[HSE06] CdInAlSe3Te (P1, #1), under uniaxial strain of +2.4% in the [100] direction: theoretical band gap = 2.14 eV
[PET-OMAD-S (machine-learned potential)] Sc3In3Al2N8 (P2/m, #10), under uniaxial strain of -1% in the [010] direction: volume = 11.0 Å³ per atom
[WC] Na2AlF5 (P4/mmm): mean electron effective mass = 0.60 electron masses
[PBEsol] LaErIr2Al (C2, #5): volume = 20.6 Å³ per atom
[PBEsol] Ga2O3 (R-3), at 3 GPa: lowest optical phonon at the zone centre (negative if imaginary) = 135.6 cm⁻¹, mean electronic relative permittivity = 4.211, long-wavelength refractive index (mean over directions) = 2.052, birefringence (extraordinary less ordinary index) = -0.097 [observed: Ga2O3 (β, C2/m) at ambient pressure: electronic permittivity 3.57, refractive index 1.95 (at 589 nm)]
[PET-OMat-S+D3(BJ) (machine-learned potential)] LaYCu2S4 (P-3m1), +0.75% biaxial strain in the (11-20) plane: energy relative to the unstrained cell = 1.002 meV/atom, mean in-plane stress, positive in tension = 0.814 GPa
[HSE06] PbZnSe2 (Cm), on the lattice of CdZnSe2 (remark: without LO-TO splitting): highest zone-center phonon frequency = 259 cm⁻¹
[N12-SX] KRbNaBiF6 (F-43m, #216): theoretical smallest direct gap = 6.562 eV, hole mass (harmonic mean over directions) = 5.402 m_e
[PBEsol] SrAs3 (C2/m) (remark: without LO-TO splitting): highest zone-center phonon frequency = 237 cm⁻¹
[PBEsol] H4NiO2Br2 (C2/m): net magnetic moment = 0.22 μB per atom
[PBEsol+DMFT] ZrCo5 (F-43m, #216): theoretical band gap = 0.00 eV
[revM11] CdI2-type tin diselenide, under uniaxial strain of +3% in the [11-20] direction: theoretical smallest direct gap = 5.680 eV [observed: unstrained SnSe2 (CdI2 type, P-3m1): smallest direct gap 1.62 eV (single crystal, 300 K, forbidden direct transitions, optical absorption edge)]